Within r2SCAN meta-GGA, Pd<sub>2</sub>SrAs<sub>2</sub> [I4/mmm] is found to have an E<sub>f</sub> of -0.84 eV/atom.